DFT results

[r2SCAN+rVV10] AgCdInS3(110) slab in Cc, no. 9: surface formation energy = 0.54 J m⁻²
[r2SCAN meta-GGA] CN2Rb2 in C2/m, no. 12: mass per unit volume = 3.39 g/cm^3, energy above the lowest-energy combination of other phases = -286 meV per atom, atomization energy per atom = 4.30 eV atom⁻¹
[r2SCAN meta-GGA] AlCoGe(101) slab in Pnma, no. 62: surface formation energy = 1.20 J m⁻²
[r2SCAN meta-GGA] Al3C4Y5(110) slab in P4/mbm, no. 127: surface formation energy = 1.37 J m⁻²
[r2SCAN+rVV10] Mo2Se3Te in P3m1, no. 156: formation energy per atom = -0.62 eV atom⁻¹
[G0W0@r2SCAN (with r2SCAN's spin-orbit coupling added)] LaN3W in R3c, no. 161: calculated lowest direct energy gap at the G0W0 level including spin–orbit interaction = 1.97 eV, calculated difference between the direct and fundamental band gaps (G0W0+SOC) = 0.20 eV
[HSE06, with r2SCAN's spin-orbit correction] AsGeSe in Pnna, no. 52: calculated absorber band gap in the cell = 2.25 eV
[r2SCAN meta-GGA] CaAlSiO4F in C2/c: modulus of rigidity = 83 GPa, E = 207 GPa
[r2SCAN meta-GGA] B4Ca2Rh5 in Fmmm, no. 69: modulus of rigidity = 89 GPa, E = 228 GPa
[r2SCAN meta-GGA] Ca3Si4 in P63/m, (11-20) surface: surface formation energy = 0.93 J m⁻²
[DFT (PBEsol)] TaFeGe in Pnma, (101) surface, no spin: E_vac − EF = 4.30 eV
[diffusion Monte Carlo on cohesion (with LDA's fixed nodes)] orthorhombic ClCsO4: cohesive energy E_coh from diffusion quantum Monte Carlo = 2.80 eV atom⁻¹